Relaxed structures from a DFT study of interstitial H near the interface of Si3N4 on Si(111)

They can include metastable forms and reference structures, such as a clean host or a free molecule. Learned potentials proposed many of the starting structures, and made any amorphous part.

A periodic cell (H26N83Si172, charge -1), relaxed in r2SCAN:
281
Lattice="11.5491 0 0 0 13.3358 0 -0.9832 0.6514 26.3475" pbc="T T T"
Si 7.432 6.506 0.449
Si 1.619 3.388 0.485
Si 11.144 6.682 0.462
Si 3.618 6.924 0.565
Si 11.229 0.31 0.729
Si 5.28 3.601 0.697
Si 1.791 10.183 0.652
Si 5.688 10.21 0.712
Si 3.497 0.188 0.769
Si 9.324 10.239 0.922
Si 9.348 3.383 0.997
Si 7.497 0.184 1.142
Si 1.647 5.69 1.175
Si 11.321 9.001 1.259
Si 7.477 8.857 1.385
Si 5.447 5.763 1.524
Si 3.688 9.101 1.454
Si 1.58 12.396 1.491
Si 5.471 12.409 1.545
Si 3.491 2.387 1.569
Si 7.263 2.479 1.602
Si 9.326 5.665 1.589
Si 11.333 2.415 1.71
Si 9.439 12.421 1.802
Si 1.68 5.705 3.662
Si 11.333 9.027 3.716
Si 7.456 8.994 3.788
Si 3.644 9.066 3.813
Si 3.567 2.405 3.912
Si 7.395 2.433 3.937
Si 9.361 5.727 3.926
Si 5.52 5.76 3.885
Si 1.64 12.407 3.863
Si 5.494 12.423 3.886
Si 11.319 2.398 4.015
Si 9.436 12.402 4.081
Si 1.7 7.918 4.536
Si 3.573 4.637 4.637
Si 11.326 4.645 4.649
Si 9.406 7.964 4.62
Si 3.58 11.284 4.613
Si 7.43 11.26 4.602
Si 1.68 1.272 4.74
Si 5.494 1.302 4.707
Si 9.344 1.323 4.734
Si 7.426 4.64 4.71
Si 5.531 7.967 4.675
Si 11.342 11.222 4.69
Si 1.706 7.929 6.932
Si -0.244 4.631 7.015
Si 3.598 4.631 7.027
Si 5.523 7.974 7.026
Si 9.389 7.96 6.984
Si -0.218 11.286 7.029
Si 3.602 11.293 6.956
Si 7.423 11.293 6.975
Si 1.691 1.293 7.082
Si 5.526 1.308 7.053
Si 9.358 1.308 7.076
Si 7.452 4.639 7.052
Si 1.704 10.159 7.73
Si 9.363 10.193 7.716
Si -0.25 0.198 7.833
Si 1.664 3.532 7.848
Si -0.225 6.848 7.761
Si 3.612 6.839 7.823
Si 7.444 6.863 7.792
Si 5.506 10.2 7.803
Si 3.621 13.492 7.793
Si 7.432 13.516 7.843
Si 5.54 3.533 7.857
Si 9.37 3.521 7.858
Si 9.363 10.197 10.039
Si -0.219 6.844 10.109
Si 7.425 6.857 10.14
Si 1.717 10.194 10.055
Si 3.649 13.485 10.121
Si 1.659 3.546 10.224
Si 5.579 3.536 10.242
Si 9.36 3.505 10.234
Si 3.638 6.845 10.2
Si 5.5 10.211 10.164
Si 7.436 13.517 10.225
Si -0.233 13.572 10.201
Si -0.236 9.102 10.721
Si 3.622 2.382 10.822
Si 7.45 9.092 10.845
Si 9.364 5.765 10.866
Si 3.575 9.076 10.934
Si 1.708 12.415 10.87
Si 9.396 12.391 10.874
Si 1.698 5.782 11.012
Si -0.269 2.463 11.111
Si 5.556 5.748 11.105
Si 5.522 12.403 11.062
Si 7.461 2.374 11.152
Si -0.264 9.098 13.009
Si 3.613 2.387 13.117
Si 9.358 5.841 13.185
Si 7.382 9.112 13.164
Si 9.42 12.348 13.198
Si 1.724 12.479 13.198
Si 3.473 9.235 13.264
Si 1.781 5.838 13.399
Si -0.293 2.596 13.545
Si 5.6 5.769 13.545
Si 5.422 12.372 13.455
Si 7.488 2.338 13.632
Si 9.356 8.083 13.868
Si -0.146 11.273 13.879
Si 1.665 1.392 14.003
Si 5.402 8.123 13.997
Si 7.45 11.299 13.974
Si 3.647 4.512 14.079
Si 1.552 8.091 14.078
Si -0.252 5.051 14.182
Si 9.551 1.07 14.282
Si 5.342 1.251 14.297
Si 7.641 4.679 14.328
Si 3.431 11.411 14.45
H 7.609 11.098 15.45
H 3.517 12.553 15.443
N 9.649 8.215 15.597
N 0.169 11.202 15.627
N 1.934 1.503 15.722
N 3.526 3.91 15.686
N 5.386 8.605 15.66
H 7.136 2.122 15.783
N -0.557 5.856 15.811
N 1.002 8.389 15.802
N 9.857 13.573 15.845
N 2.972 10.279 15.859
N 4.803 1.298 16.036
N 8.091 4.803 16.035
H 9.342 9.104 15.983
H 6.123 8.21 16.24
H 1.571 0.771 16.336
Si 3.343 2.262 16.286
Si -0.452 7.594 16.302
Si 1.322 10.048 16.339
H -0.309 3.134 16.624
Si 9.72 4.986 16.626
Si 4.289 9.478 16.648
Si -0.573 12.378 16.646
N 7.191 2.223 16.797
N 10.275 3.363 16.835
Si 8.765 13.341 17.177
Si 5.948 1.144 17.345
Si 7.113 3.918 17.252
Si 4.033 4.394 17.275
N 7.039 12.989 17.254
N 5.641 4.591 17.517
H 8.167 7.799 17.547
H 3.492 12.346 17.535
H 3.252 7.538 17.566
N 9.672 11.886 17.649
H 2.007 5.436 17.678
N 5.216 10.517 17.675
N 0.654 13.034 17.727
N 3.673 8.424 17.837
N 3.26 2.871 17.88
N 0.968 10.374 18.038
Si 6.602 11.472 18.015
N 2.944 5.52 18.055
N 10.825 8.131 18.053
H 0.327 0.544 18.187
N 9.596 5.771 18.162
Si 9.647 2.691 18.267
N 9.392 1.017 18.42
Si 9.274 7.393 18.404
N 7.852 10.337 18.525
N 3.216 12.118 18.49
N 8.176 3.586 18.638
Si 1.55 11.908 18.701
H 10.203 5.379 18.873
N 5.136 1.414 18.998
Si 0.074 9.31 19.047
H 0.182 3.462 19.132
Si 9.246 11.195 19.122
Si 4.45 11.118 19.157
Si 4.449 8.336 19.333
Si 3.766 2.535 19.435
N -0.592 2.875 19.415
N 6.141 8.091 19.389
H 7.342 1.055 19.536
N 5.88 12.039 19.465
Si 7.353 9.236 19.68
Si 3.082 5.551 19.763
Si 8.702 0.647 19.928
H 1.669 1.623 19.916
N 8.488 7.753 20.004
N 10.337 10.138 20.011
Si 5.585 13.559 20.149
Si 7.795 4.16 20.165
N 3.726 7.085 20.198
N 4.065 4.131 20.279
N 6.612 5.398 20.293
N 4.131 9.787 20.274
N 8.599 12.31 20.302
N 1.177 8.975 20.366
N 1.51 11.951 20.441
N 2.445 1.959 20.483
N 1.519 6.091 20.533
Si 6.847 6.994 20.481
Si 2.205 7.668 20.839
H 9.102 7.858 20.818
N 9.285 4.5 20.936
Si 10.383 3.142 20.984
N 9.182 1.795 21.146
N 6.777 3.217 21.226
Si 5.511 4.391 21.219
N 7.207 9.922 21.218
N 4.374 12.947 21.257
Si 1.363 10.473 21.37
N 6.578 0.63 21.553
Si 2.773 12.494 21.613
Si 7.743 11.541 21.705
N 0.335 3.9 21.782
Si 10.211 10.097 21.784
Si 0.659 5.562 21.902
Si 7.619 1.939 21.958
Si 3.771 9.633 22.037
Si 2.075 1.944 22.196
N 6.537 7.343 22.151
N 2.744 10.921 22.34
N 2.728 8.247 22.386
Si 9.428 5.022 22.522
N 10.704 6.199 22.518
N 0.149 10.431 22.518
Si 6.608 8.965 22.551
N 9.121 11.166 22.602
Si 5.492 13.126 22.559
N 9.608 8.693 22.762
N 2.426 13.66 22.763
N 5.19 4.974 22.864
N 6.531 11.88 23.004
H 2.597 5.47 23.113
N 5.081 9.536 23.073
N 0.601 1.904 23.185
N 3.333 2.683 23.238
N 8.055 5.491 23.32
N 1.678 5.875 23.289
N 9.956 3.611 23.416
Si 6.457 6.099 23.388
Si 0.102 3.511 23.485
Si 10.482 7.469 23.648
N 7.817 1.892 23.658
Si 1.972 7.536 23.778
Si 8.907 9.922 23.794
Si 3.302 1.064 24.019
Si 4.393 3.843 23.993
N 4.967 13.9 24.001
N 0.423 8.202 24.137
N 7.291 9.528 24.088
Si 5.946 10.648 24.071
Si 0.197 9.943 24.175
Si 6.361 1.519 24.55
Si 9.123 2.66 24.584
Si 0.592 1.696 24.893
N 5.604 2.976 24.865
N 10.179 10.172 24.905
Si 8.354 5.692 25.001
H 3.907 7.977 24.959
H 2.044 11.181 24.963
N 9.681 6.866 25.127
N 0.646 3.476 25.157
H 6.286 3.652 25.208
N 6.731 6.441 25.151
N 2.967 7.653 25.17
H 4.948 12.256 25.213
N 10.353 1.459 25.347
H 3.361 5.557 25.309
N 1.143 10.829 25.262
H 10.142 11.103 25.302
N 2.17 0.983 25.378
N 3.873 4.685 25.382
N 5.056 11.252 25.374
N 8.535 4.026 25.595
H 7.676 13.323 25.597
H 8.147 11.285 25.834
N 7.074 0.759 25.855

A periodic cell (H26N83Si172, charge -1), relaxed in r2SCAN:
281
Lattice="11.5491 0 0 0 13.3358 0 -0.9832 0.6514 26.3475" pbc="T T T"
Si 7.427 6.515 0.449
Si 1.613 3.397 0.492
Si 11.141 6.692 0.462
Si 3.616 6.932 0.56
Si 11.224 0.319 0.733
Si 5.275 3.605 0.699
Si 1.787 10.191 0.654
Si 5.684 10.215 0.715
Si 3.491 0.196 0.777
Si 9.319 10.245 0.922
Si 9.34 3.395 1.002
Si 7.494 0.191 1.146
Si 1.644 5.699 1.173
Si 11.316 9.008 1.259
Si 7.473 8.862 1.386
Si 5.442 5.767 1.52
Si 3.683 9.106 1.454
Si 1.573 12.403 1.495
Si 5.467 12.415 1.546
Si 3.485 2.393 1.575
Si 7.257 2.484 1.606
Si 9.321 5.676 1.592
Si 11.322 2.422 1.716
Si 9.435 12.426 1.803
Si 1.673 5.704 3.655
Si 11.325 9.025 3.715
Si 7.45 8.992 3.79
Si 3.636 9.064 3.812
Si 3.556 2.401 3.916
Si 7.384 2.43 3.942
Si 9.353 5.727 3.929
Si 5.512 5.755 3.88
Si 1.629 12.406 3.865
Si 5.486 12.422 3.887
Si 11.303 2.396 4.022
Si 9.427 12.401 4.081
Si 1.692 7.915 4.534
Si 3.563 4.633 4.629
Si 11.322 4.645 4.646
Si 9.399 7.962 4.622
Si 3.571 11.282 4.61
Si 7.421 11.259 4.601
Si 1.665 1.27 4.742
Si 5.483 1.299 4.713
Si 9.329 1.316 4.747
Si 7.418 4.638 4.711
Si 5.524 7.96 4.668
Si 11.332 11.219 4.688
Si 1.695 7.92 6.928
Si -0.244 4.623 7.009
Si 3.585 4.61 7.014
Si 5.515 7.955 7.016
Si 9.38 7.952 6.986
Si -0.234 11.279 7.025
Si 3.591 11.287 6.952
Si 7.412 11.288 6.974
Si 1.67 1.285 7.084
Si 5.509 1.3 7.06
Si 9.336 1.294 7.093
Si 7.443 4.626 7.052
Si 1.69 10.154 7.717
Si 9.351 10.185 7.716
Si 9.37 3.516 7.846
Si -0.233 6.838 7.76
Si 3.602 6.815 7.8
Si 7.437 6.849 7.79
Si 5.497 10.181 7.779
Si -0.267 13.522 7.843
Si 3.599 13.486 7.79
Si 1.657 3.52 7.857
Si 5.525 3.526 7.858
Si 7.403 13.501 7.869
Si 1.69 10.187 10.04
Si 9.349 10.191 10.039
Si -0.225 6.823 10.11
Si 7.419 6.834 10.139
Si 5.497 10.182 10.133
Si 3.615 13.485 10.116
Si 1.666 3.515 10.238
Si 5.564 3.517 10.241
Si 9.362 3.488 10.213
Si 3.627 6.787 10.169
Si -0.263 13.556 10.213
Si 7.39 13.503 10.261
Si -0.252 9.084 10.713
Si 3.559 9.026 10.829
Si 7.444 9.069 10.834
Si 3.624 2.362 10.883
Si 9.361 5.743 10.866
Si 1.688 12.403 10.874
Si 9.36 12.379 10.891
Si 1.687 5.753 11.018
Si -0.275 2.449 11.112
Si 7.464 2.389 11.136
Si 5.55 5.727 11.107
Si 5.445 12.351 11.054
Si -0.269 9.099 13.001
Si 3.468 9.03 13.143
Si 3.721 2.288 13.181
Si 9.374 5.821 13.186
Si 7.407 9.081 13.154
Si 9.356 12.353 13.217
Si 1.665 12.471 13.211
Si 1.794 5.788 13.411
Si 5.358 12.274 13.449
Si -0.283 2.556 13.546
Si 7.486 2.358 13.583
Si 5.596 5.737 13.554
Si 9.377 8.057 13.863
Si -0.207 11.272 13.88
Si 1.704 1.394 14.006
Si 5.437 8.092 13.992
Si 7.407 11.252 13.991
Si 3.662 4.441 14.076
Si 1.526 8.048 14.066
Si 3.371 11.109 14.141
Si -0.242 5.023 14.19
Si 9.526 1.086 14.287
Si 7.648 4.673 14.314
Si 5.542 1.044 14.472
H 6.756 13.689 15.123
H 7.554 11.072 15.471
N 9.682 8.228 15.587
N 5.391 8.708 15.616
N 0.151 11.227 15.623
N 1.926 1.484 15.731
N 3.544 3.87 15.694
H 7.15 2.124 15.813
N -0.543 5.874 15.81
N 1.041 8.433 15.794
N 3.007 10.461 15.807
N 9.849 13.592 15.858
N 8.087 4.813 16.026
H 9.38 9.127 15.955
N 4.743 1.186 16.122
H 6.151 8.369 16.204
Si 3.342 2.227 16.311
Si -0.42 7.616 16.302
Si 1.335 10.112 16.313
H 1.521 0.783 16.352
H -0.31 3.162 16.629
Si 9.716 5.012 16.62
Si 4.311 9.584 16.62
Si -0.577 12.408 16.651
N 7.14 2.259 16.822
N 10.273 3.39 16.835
Si 8.774 13.36 17.203
Si 7.098 3.949 17.256
Si 4.028 4.39 17.275
Si 5.942 1.142 17.385
N 7.069 13.016 17.365
N 5.63 4.634 17.527
H 3.232 7.638 17.499
H 8.187 7.866 17.536
H 3.534 12.463 17.596
H 1.991 5.415 17.668
N 5.23 10.575 17.684
N 9.686 11.908 17.666
N 0.659 13.057 17.729
N 3.67 8.511 17.787
N 3.253 2.873 17.898
N 2.931 5.527 18.034
N 10.846 8.16 18.044
N 1.006 10.403 18.022
N 9.584 5.81 18.148
Si 6.622 11.505 18.069
H 0.337 0.572 18.185
Si 9.646 2.722 18.27
N 9.403 1.048 18.434
Si 9.283 7.434 18.392
N 7.863 10.359 18.543
N 3.228 12.165 18.518
N 8.179 3.622 18.638
Si 1.562 11.943 18.708
H 10.128 5.389 18.893
N 5.14 1.435 19.043
Si 0.096 9.341 19.034
H 0.158 3.538 19.135
Si 9.257 11.219 19.137
Si 4.454 11.149 19.177
Si 4.444 8.373 19.295
N -0.588 2.913 19.413
N 6.137 8.116 19.373
Si 3.763 2.544 19.453
N 5.883 12.049 19.52
H 7.352 1.095 19.57
Si 3.079 5.569 19.741
Si 7.357 9.252 19.686
Si 8.711 0.674 19.941
H 1.618 1.772 19.92
N 8.486 7.772 19.996
N 10.355 10.16 20.009
N 3.715 7.116 20.145
Si 7.794 4.18 20.169
Si 5.585 13.58 20.186
N 4.06 4.153 20.279
N 6.607 5.414 20.291
N 4.127 9.805 20.265
N 8.608 12.334 20.315
N 1.188 8.998 20.355
N 1.511 11.967 20.446
N 2.434 1.962 20.498
N 1.524 6.106 20.532
Si 6.835 7.011 20.469
Si 2.209 7.684 20.824
H 9.096 7.87 20.815
N 9.285 4.524 20.938
Si 10.385 3.166 20.985
N 9.193 1.819 21.16
N 6.78 3.236 21.232
Si 5.507 4.407 21.219
N 7.211 9.936 21.223
N 4.372 12.977 21.29
Si 1.367 10.488 21.37
N 6.586 0.647 21.582
Si 2.772 12.511 21.626
Si 7.744 11.559 21.711
N 0.333 3.916 21.785
Si 10.216 10.111 21.784
Si 0.663 5.576 21.9
Si 7.624 1.961 21.969
Si 3.774 9.643 22.033
N 6.533 7.356 22.142
Si 2.073 1.947 22.209
N 2.748 10.931 22.339
N 2.737 8.251 22.374
Si 9.43 5.041 22.525
N -0.84 6.215 22.519
Si 6.609 8.976 22.55
N 0.154 10.442 22.518
N 9.124 11.177 22.604
Si 5.497 13.142 22.586
N 9.613 8.705 22.76
N 2.419 13.666 22.786
N 5.186 4.989 22.866
N 6.534 11.89 23.017
H 2.604 5.484 23.102
N 5.083 9.547 23.07
N 0.599 1.922 23.192
N 3.336 2.689 23.245
N 8.054 5.51 23.319
N 1.684 5.884 23.286
N 9.958 3.636 23.426
Si 6.456 6.114 23.384
Si 0.104 3.529 23.49
Si 10.486 7.483 23.648
N 7.821 1.914 23.669
Si 1.979 7.547 23.771
Si 8.909 9.931 23.793
Si 3.301 1.075 24.034
Si 4.392 3.855 23.995
N 4.969 13.914 24.027
N 0.43 8.214 24.134
N 7.293 9.534 24.088
Si 5.947 10.653 24.075
Si 0.201 9.953 24.175
Si 6.365 1.539 24.561
Si 9.126 2.682 24.591
Si 0.59 1.713 24.9
N 5.61 2.998 24.869
N 10.182 10.179 24.905
Si 8.352 5.709 25.001
H 3.915 7.974 24.958
H 2.046 11.191 24.969
N 6.728 6.456 25.149
N 9.681 6.881 25.126
N 0.644 3.491 25.164
H 6.294 3.677 25.201
N 2.97 7.665 25.166
H 4.952 12.26 25.219
H 3.331 5.548 25.315
N 1.143 10.841 25.265
H 10.144 11.11 25.304
N 2.165 0.998 25.388
N 10.352 1.475 25.353
N 3.863 4.688 25.385
N 5.055 11.256 25.377
N 8.532 4.045 25.6
H 7.68 13.339 25.599
H 8.144 11.289 25.833
N 7.081 0.776 25.863

A periodic cell (H26N83Si172, charge +1), relaxed in r2SCAN:
281
Lattice="11.5491 0 0 0 13.3358 0 -0.9832 0.6514 26.3475" pbc="T T T"
Si 1.611 3.396 0.491
Si 7.428 6.514 0.455
Si 11.141 6.689 0.465
Si 3.615 6.929 0.567
Si 11.221 0.315 0.728
Si 5.274 3.606 0.706
Si 1.789 10.187 0.659
Si 5.685 10.214 0.72
Si 3.49 0.193 0.771
Si 9.32 10.242 0.924
Si 9.345 3.39 0.996
Si 7.492 0.188 1.146
Si 1.643 5.695 1.176
Si 11.318 9.005 1.258
Si 7.475 8.86 1.387
Si 5.443 5.767 1.527
Si 3.685 9.103 1.456
Si 1.572 12.4 1.49
Si 5.465 12.414 1.547
Si 3.483 2.39 1.57
Si 7.26 2.482 1.602
Si 9.323 5.67 1.59
Si 11.325 2.416 1.714
Si 9.434 12.424 1.801
Si 1.675 5.698 3.66
Si 11.329 9.021 3.714
Si 7.455 8.988 3.789
Si 3.641 9.059 3.814
Si 3.561 2.396 3.913
Si 7.391 2.426 3.939
Si 9.357 5.72 3.927
Si 5.517 5.753 3.887
Si 1.635 12.401 3.861
Si 5.489 12.417 3.886
Si 11.31 2.388 4.022
Si 9.431 12.396 4.08
Si 1.696 7.911 4.53
Si 3.57 4.627 4.628
Si 11.322 4.636 4.646
Si 9.404 7.956 4.616
Si 3.575 11.277 4.606
Si 7.426 11.254 4.596
Si 1.674 1.263 4.74
Si 5.489 1.294 4.705
Si 9.334 1.311 4.743
Si 7.423 4.632 4.709
Si 5.53 7.96 4.672
Si 11.337 11.215 4.682
Si 1.701 7.913 6.924
Si 3.598 11.278 6.949
Si -0.248 4.615 7.011
Si 3.595 4.607 7.015
Si 9.388 7.945 6.979
Si 5.524 7.957 7.023
Si -0.226 11.273 7.021
Si 7.421 11.28 6.97
Si 1.684 1.276 7.084
Si 5.52 1.293 7.053
Si 9.346 1.288 7.09
Si 7.451 4.622 7.052
Si 1.698 10.146 7.712
Si 9.36 10.178 7.708
Si 1.66 3.516 7.839
Si -0.227 6.831 7.754
Si 3.61 6.814 7.795
Si 7.446 6.847 7.786
Si 5.505 10.187 7.789
Si -0.256 13.516 7.835
Si 3.616 13.473 7.789
Si 5.538 3.517 7.852
Si 9.368 3.503 7.857
Si 7.413 13.492 7.857
Si 1.7 10.177 10.034
Si 9.363 10.177 10.03
Si -0.219 6.818 10.102
Si 7.432 6.833 10.134
Si 3.637 13.464 10.121
Si 1.651 3.524 10.215
Si 5.579 3.516 10.238
Si 9.363 3.483 10.234
Si 3.635 6.787 10.163
Si 5.508 10.179 10.15
Si -0.247 13.551 10.205
Si 7.414 13.483 10.251
Si -0.241 9.076 10.712
Si 3.616 2.364 10.808
Si 3.568 9.024 10.831
Si 7.458 9.066 10.838
Si 9.369 5.741 10.868
Si 1.701 12.393 10.864
Si 9.383 12.364 10.876
Si 1.694 5.755 11.009
Si -0.267 2.44 11.112
Si 7.46 2.351 11.146
Si 5.562 5.729 11.093
Si 5.483 12.356 11.083
Si -0.259 9.076 13
Si 3.602 2.367 13.104
Si 3.494 9.037 13.144
Si 9.375 5.811 13.187
Si 7.415 9.08 13.157
Si 9.397 12.339 13.197
Si 1.68 12.444 13.2
Si 1.786 5.807 13.402
Si -0.28 2.575 13.55
Si 5.613 5.744 13.533
Si 5.419 12.294 13.517
Si 7.537 2.33 13.629
Si 9.381 8.051 13.88
Si -0.187 11.247 13.886
Si 1.675 1.353 14.015
Si 5.452 8.093 14.003
Si 7.471 11.245 14.023
Si 3.669 4.495 14.066
Si 1.544 8.062 14.082
Si 5.387 1.226 14.175
Si -0.24 5.038 14.212
Si 3.389 11.113 14.164
Si 9.565 1.053 14.291
Si 7.646 4.683 14.338
H 7.633 11.059 15.499
N 9.692 8.224 15.598
N 5.392 8.682 15.632
N 0.165 11.223 15.626
N 1.979 1.431 15.737
N 3.603 3.882 15.682
H 6.903 2.255 15.761
N -0.537 5.871 15.829
N 1.051 8.43 15.806
N 3.013 10.468 15.82
N 9.865 13.575 15.855
N 8.078 4.843 16.04
H 9.366 9.108 15.98
H 4.259 13.533 16.012
N 4.736 1.101 16.06
H 6.123 8.306 16.234
Si 3.293 2.308 16.317
Si -0.414 7.618 16.323
Si 1.338 10.104 16.329
H 1.513 0.805 16.403
H -0.341 3.161 16.642
Si 9.711 5.02 16.638
Si 4.314 9.568 16.629
Si -0.565 12.39 16.66
N 6.937 2.362 16.771
N 10.237 3.383 16.827
Si 8.79 13.335 17.192
Si 7.06 4.03 17.273
Si 4.044 4.454 17.285
N 7.054 13.031 17.27
Si 5.969 1.147 17.45
N 5.623 4.785 17.538
H 3.215 7.645 17.516
H 8.196 7.86 17.54
H 3.466 12.252 17.523
H 1.953 5.399 17.681
N 5.224 10.587 17.667
N 9.688 11.901 17.67
N 0.658 13.066 17.736
N 3.662 8.515 17.798
N 3.305 2.899 17.888
N 2.895 5.534 18.033
N 0.992 10.404 18.026
Si 6.62 11.505 18.04
N 10.848 8.152 18.054
H 0.291 0.55 18.218
N 9.581 5.802 18.168
Si 9.62 2.731 18.277
N 9.348 1.058 18.409
Si 9.282 7.429 18.411
N 7.856 10.364 18.531
N 3.218 12.145 18.5
N 8.135 3.615 18.628
Si 1.551 11.933 18.723
H 10.105 5.372 18.923
N 5.12 1.425 19.029
Si 0.091 9.335 19.047
H 0.154 3.493 19.145
Si 9.252 11.212 19.147
Si 4.459 11.151 19.185
Si 4.442 8.374 19.306
N -0.622 2.904 19.418
N 6.135 8.118 19.369
H 7.318 1.066 19.54
Si 3.755 2.571 19.47
N 5.888 12.074 19.475
Si 3.059 5.58 19.746
Si 7.35 9.257 19.684
Si 8.683 0.672 19.937
H 1.723 1.516 19.942
N 8.482 7.779 20.002
N 10.35 10.157 20.011
N 3.708 7.118 20.146
Si 7.776 4.18 20.174
Si 5.578 13.575 20.189
N 4.052 4.163 20.277
N 6.597 5.419 20.297
N 4.138 9.812 20.27
N 8.598 12.334 20.309
N 1.192 9.004 20.357
N 2.442 1.984 20.488
N 1.515 6.113 20.532
Si 6.828 7.017 20.475
N 1.51 11.974 20.452
Si 2.204 7.687 20.835
H 9.086 7.879 20.826
N 9.271 4.524 20.929
Si 10.37 3.163 21.002
N 9.159 1.82 21.142
N 6.756 3.234 21.227
Si 5.497 4.419 21.232
N 7.204 9.945 21.218
N 4.373 12.936 21.273
Si 1.364 10.488 21.38
N 6.567 0.652 21.571
Si 2.771 12.504 21.639
Si 7.748 11.555 21.723
N 0.333 3.914 21.777
Si 10.216 10.104 21.793
Si 0.656 5.576 21.903
Si 7.603 1.965 21.973
Si 3.775 9.644 22.045
N 6.527 7.363 22.144
Si 2.066 1.969 22.209
N 2.743 10.929 22.346
N 2.738 8.253 22.379
Si 9.417 5.044 22.52
N 10.701 6.212 22.516
N 0.152 10.441 22.522
Si 6.609 8.982 22.554
N 9.128 11.177 22.605
Si 5.491 13.135 22.584
N 9.609 8.704 22.761
N 2.421 13.683 22.765
N 5.176 4.999 22.87
N 6.541 11.897 23.019
H 2.598 5.478 23.107
N 5.085 9.558 23.074
N 0.592 1.923 23.186
N 3.328 2.703 23.24
N 8.047 5.511 23.319
N 1.68 5.885 23.284
N 9.946 3.617 23.393
Si 6.45 6.122 23.393
Si 0.095 3.529 23.487
N 7.809 1.909 23.665
Si 10.483 7.479 23.652
Si 1.976 7.544 23.779
Si 8.912 9.932 23.801
Si 3.294 1.084 24.029
Si 4.384 3.862 24.003
N 4.958 13.918 24.012
N 0.428 8.212 24.132
N 7.295 9.539 24.088
Si 5.951 10.66 24.084
Si 0.204 9.951 24.183
Si 6.355 1.537 24.562
Si 9.121 2.675 24.584
Si 0.581 1.711 24.896
N 5.601 2.997 24.866
N 10.184 10.181 24.908
Si 8.35 5.708 25.002
H 3.914 7.965 24.966
H 2.057 11.175 24.979
N 9.68 6.879 25.127
N 0.629 3.492 25.159
H 6.283 3.674 25.208
N 6.726 6.458 25.153
N 2.967 7.66 25.171
H 4.952 12.265 25.228
N 10.346 1.471 25.346
H 3.333 5.556 25.325
N 1.149 10.835 25.269
H 10.148 11.112 25.306
N 2.16 1 25.38
N 3.859 4.693 25.393
N 5.056 11.261 25.382
N 8.539 4.041 25.592
H 7.671 13.333 25.595
H 8.141 11.287 25.835
N 7.069 0.768 25.859
